First-principles data

According to rev-vdW-DF2, the band of the rock of CH3 bonded to Si (the highest in wavenumber of 3 such; 3 modes per cell) at the reacting site before the step O-SiMe3* + MoO2Cl2 → O-MoO2Cl* + SiMe3Cl (earlier: SiMe3(NMe2) binds at O-H and loses NMe2 as HNMe2) on α-cristobalite SiO2(101) with 4.9 single silanols per nm² (1.6 nm² cell) (remark: not checked against measurements) has an infrared band strength per cell for out-of-plane polarisation of 24 km/mol.